According to DFT (r2SCAN), CuAl₈ [I4/mmm, No. 139] (+2% equibiaxial strain in (001), other strain components zero) has a density of states within about 0.2 eV of the Fermi energy of 0.317 states/eV per atom and an average of the two in-plane principal stresses (tension taken as positive) of 4.467 GPa.
At the PET-MAD-S 1.6+D3(BJ) (machine-learned potential) level, RbCdInCl₆ [P312, No. 149] shows a formation energy of -1.66 eV per atom.
At the DFT-PBEsol level, Fe3Ir [Immm] shows a total magnetic moment per atom of 2.07 μ_B/atom.
At the PET-MAD-S 1.6 (machine-learned potential) level, AuCd₄ [I4/mmm, No. 139] (remark: without LO-TO splitting) shows an ω_max(Γ) of 120 1/cm.
At the DFT-PBEsol level, SrPO₃ [I4/mmm, No. 139] (remark: without LO-TO splitting) shows an ω_max(Γ) of 670 1/cm.
According to rev-vdW-DF2, Ge₃SSe₃Te₂ [P3m1, No. 156] (-3.6% isotropic strain within the (0001) plane) has an average volume per atom of 22.7 Å³ per atom.
According to DFT (r2SCAN), Zn₄TeSSe₂ [Pm, No. 6] (Pm site ordering, fraction of unlike pairs = 46%) has an energy difference ΔE with respect to the Pm arrangement having 62% dissimilar-atom pairs of -4.790 meV atom⁻¹.
At the mBEEF level, MgCo₂Cd [P4/mmm, No. 123] (remark: not the ground state; doubtful) shows a formation energy of 0.07 eV per atom.
According to hybrid DFT (HSE06), BeAg₂PbSe₄ [I-4, No. 82] (remark: doubtful: it includes the strain energy of another functional's geometry) has a formation energy of -0.38 eV per atom.
According to DFT-PBEsol, MgSnCl₆ [P312, No. 149] has a C33 of 65.24 GPa, a C44 of 20.06 GPa, a Hill-averaged Poisson ratio of 0.269, a longitudinal wave speed c_L in a polycrystal of 4.312 km s⁻¹, a S-wave velocity of the polycrystalline material of 2.425 km s⁻¹ and an elastic-constant Debye temperature T_D of 283.1 K.
At the DFT-PBEsol level, Pt₃Co₄Ni [Pm, No. 6] shows an electron spin polarization in an energy window around E_F of -66.55 % and a maximum local spin moment of 1.923 Bohr magnetons.
At the optB88-vdW level, Ta₃PdIr₂ [P4/mmm, No. 123] shows a density of states within about 0.2 eV of the Fermi energy of 0.744 states/eV per atom.